First-principles data

| formula | space group | theory | remark | energy relative to the P3m1 order with 17% unlike pairs [meV/atom] |
|---|---|---|---|---|
| Zr3NbMg2C2 | P-6m2 | HSE06 | doubtful: it includes the strain energy of another functional's geometry | -7.414 |